[r2SCAN-D4//ωB97X-D3(BJ)] gas-phase dissociative electron attachment e⁻ + MgCp(SiMe3) → MgCp⁻ + SiMe3 (remark: not checked against measurements): thermochemical threshold energy at 0 K = 1.48 eV
[r2SCAN + harmonic transition-state theory] Ni3 Si1 (No. 221), interstitial chlorine diffusion, at 1 bar Cl2, assuming a dilute solution and no compound formation (remark: not checked against measurements; the small cell strains the interstitial, raising its energy; the small cell strains the saddle, raising its energy; reaching this path from the most stable site may cost more): log10 of the permeability in atoms/(m s) (100 °C) = -73.3, log10 of the permeability in atoms/(m s) (400 °C) = -32.8, log10 of the permeability in atoms/(m s) (800 °C) = -13.9